r2SCAN run on double perovskite Rb2NaInF6 finished: rubidium 4p occupation number per atom = 6.0, Rb 4p-band center vs. VBM (occupied states) = -6.64 eV, indium 5s occupation number per atom = 0.4, In 5s-band center vs. VBM (occupied states) = -3.47 eV, indium 5p occupation number per atom = 0.6, In 5p-band center vs. VBM (occupied states) = -1.99 eV